Compound & Symmetry & System & Method & Remark & Result \\
\hline
Ta2Ba3NaO9 & P-3m1, trigonal & - & HISS & - & electronic DOS in a window of about ±0.4 eV centered on the Fermi energy 0.490 states/eV per atom \\
AuNi2Se3 & P-3m1, trigonal & In incorporated on the Au sublattice (In_Au), 1 of 6 replaced & v2-sregTM & - & electronic DOS in a window of about ±0.4 eV centered on the Fermi energy 0.279 states/eV per atom \\
Sr4PdAu3 & Pmm2 & - & PBEsol & - & electronic DOS in a window of about ±0.4 eV centered on the Fermi energy 0.506 states/eV per atom \\
NbZrHf2N4 & R-3m, rhombohedral & Sc incorporated on the Zr sublattice (Sc_Zr), 1 of 4 replaced & r²SCAN & doubtful & electronic DOS in a window of about ±0.4 eV centered on the Fermi energy 0.341 states/eV per atom \\
TiV2Si6 & C222 & Fe substituting for V, 1 in 8 & r2SCAN+rVV10 & - & electronic DOS in a window of about ±0.4 eV centered on the Fermi energy 0.376 states/eV per atom \\
CsCl-type AlIr & - & As incorporated on the Ir sublattice (As_Ir), 1 of 16 replaced & BLYP & - & electronic DOS in a window of about ±0.4 eV centered on the Fermi energy 0.316 states/eV per atom \\
WHf3O8 & P2, monoclinic & neutral missing O atom (v_O) (site 1 of 4), 24-atom simulation cell & r2SCAN+D3(BJ)-ATM & - & electronic DOS in a window of about ±0.4 eV centered on the Fermi energy 0.312 states/eV per atom \\
Ga3SiSn4Bi4 & Cm, monoclinic & - & HSE06 & - & electronic DOS in a window of about ±0.4 eV centered on the Fermi energy 0.438 states/eV per atom; enthalpy of mixing ΔH_mix from the I4mm end members GaSnBi and SiSnBi 5.136 meV/atom \\
MoWGe2Si2 & P4/mmm, tetragonal & neutral missing Mo atom (v_Mo), 24-atom simulation cell & mBEEF & - & electronic DOS in a window of about ±0.4 eV centered on the Fermi energy 0.216 states/eV per atom \\
MgIr2In & P4/mmm & neutral H interstitial, 32-atom cell & PBEsol & - & electronic DOS in a window of about ±0.4 eV centered on the Fermi energy 0.311 states/eV per atom \\
NiCoGe4 & Fmmm, orthorhombic & Al incorporated on the Ge sublattice (Al_Ge), 1 of 16 replaced & r²SCAN & - & electronic DOS in a window of about ±0.4 eV centered on the Fermi energy 0.363 states/eV per atom \\
Ba4Sr5Ir & I4/mmm & neutral Ba vacancy, 30-atom cell & r²SCAN & - & electronic DOS in a window of about ±0.4 eV centered on the Fermi energy 1.102 states/eV per atom \\
D022 Al3Nb & - & La incorporated on the Nb sublattice (La_Nb), 1 of 9 replaced & HSE06 & - & electronic DOS in a window of about ±0.4 eV centered on the Fermi energy 0.171 states/eV per atom \\
TaW3Mo2 & P4/mmm & - & vdW-DF3-opt1 & - & electronic DOS in a window of about ±0.4 eV centered on the Fermi energy 0.469 states/eV per atom \\
NbTiSi2As2 & P4mm, tetragonal & - & HISS & - & electronic DOS in a window of about ±0.4 eV centered on the Fermi energy 0.235 states/eV per atom \\
AlGa4Rh & I4/mcm, tetragonal & Si incorporated on the Al sublattice (Si_Al), 1 of 4 replaced & BEEF-vdW & doubtful & electronic DOS in a window of about ±0.4 eV centered on the Fermi energy 0.362 states/eV per atom \\
ZnPd9Nb2 & P4/mmm, tetragonal & - & HSE06 & doubtful: the average over energy may be far from the value at the Fermi level itself, and can even change the other way & electronic DOS in a window of about ±0.4 eV centered on the Fermi energy 0.385 states/eV per atom \\
CsCl-type AlRu & - & Gd incorporated on the Ru sublattice (Gd_Ru), x_Gd = 6.25% & HSE06 & - & electronic DOS in a window of about ±0.4 eV centered on the Fermi energy 0.461 states/eV per atom; spin polarisation near the Fermi level -2.25 %; total spin moment per cell 7.982 μB; maximum local spin moment 7.224 μB \\
YB6 & Pm-3m & Al substituting for B, 1 in 24 & HISS & - & electronic DOS in a window of about ±0.4 eV centered on the Fermi energy 0.117 states/eV per atom \\
Ta2ZrGe6 & C222, orthorhombic & - & MS-B86bl & - & electronic DOS in a window of about ±0.4 eV centered on the Fermi energy 0.276 states/eV per atom \\
Ag3Ca4Ge & R-3m, rhombohedral & Bi incorporated on the Ge sublattice (Bi_Ge), 1 of 4 replaced & LDA & - & electronic DOS in a window of about ±0.4 eV centered on the Fermi energy 0.451 states/eV per atom \\
Zr5CSb3 & P6_3/mcm, hexagonal & neutral interstitial O atom (O_i), 36-atom simulation cell & PBEsol & - & electronic DOS in a window of about ±0.4 eV centered on the Fermi energy 0.500 states/eV per atom \\
Al3Cu & P-3m1, trigonal & - & HSE06 & - & electronic DOS in a window of about ±0.4 eV centered on the Fermi energy 0.281 states/eV per atom \\
Ir3RuY2Si4 & P-4m2, tetragonal & - & optB86b-vdW & - & electronic DOS in a window of about ±0.4 eV centered on the Fermi energy 0.505 states/eV per atom \\